First-principles data

With r²SCAN+rVV10, we obtain for a C atom (in C10H11HfO; bonded to H, 2 C and Hf; one of 10 alike) of the adsorbed product of the step O-Hf(C5H5)2Cl* + H2O → O-Hf(C5H5)2(OH)* + HCl (earlier: HfCp2Cl2 binds at O-H and loses Cl as HCl) on α-cristobalite SiO2(101) slab with single (Q3) silanols at a coverage of 4.9 nm⁻² (coverage = 0.61/nm2) (remark: the product may have lower forms) a bond length C-H of 1.08 Å, a shortest bond length C-C of 1.41 Å, a longest bond length C-C of 1.42 Å, a bond length C-Hf of 2.52 Å and a height above the adsorbate-free surface's top heavy atom of 1.6 Å.